{"compound": "InReO4", "space_group": "I41/a", "method": "r2SCAN", "theoretical density [g/cm³]": 5.77, "energy relative to the most stable decomposition products [meV atom⁻¹]": 192, "cohesive energy (E_coh) [eV/atom]": 5.13}
{"compound": "ordered GeAs0.5P1.5", "space_group": "Pnma", "method": "r2SCAN", "theoretical density [g/cm³]": 3.63, "cohesive energy (E_coh) [eV/atom]": 3.47}
{"compound": "Rb2CuInBr6", "space_group": "R3", "method": "r2SCAN+rVV10", "theoretical density [g/cm³]": 4.39, "energy relative to the most stable decomposition products [meV atom⁻¹]": 33, "cohesive energy (E_coh) [eV/atom]": 3.01}
{"compound": "CsTaB2O6", "space_group": "Pmn21", "method": "PBE", "theoretical density [g/cm³]": 4.76, "cohesive energy (E_coh) [eV/atom]": 6.60}